Ba3Mg2Ag4Zn2 in No. 164 was studied in DFT-r2SCAN, where its average volume per atom equals 29 Å³/atom. Within r2SCAN+rVV10, CsCaSbI6 in No. 149 is found to have an average volume per atom of 49 Å³/atom. Within DFT-r2SCAN, Ca2Ni4PtAs3 in No. 115 is found to have an average volume per atom of 16 Å³/atom. Within DFT-r2SCAN, TaCoNiRh in No. 47 is found to have an average volume per atom of 13 Å³/atom.